First-principles data

r2SCAN meta-GGA predicts that B2 TbZn has a reflectance (450 nm) of 50 %, a reflectance (550 nm) of 51 %, a reflectance (633 nm) of 52 % and a reflectance (650 nm) of 52 %.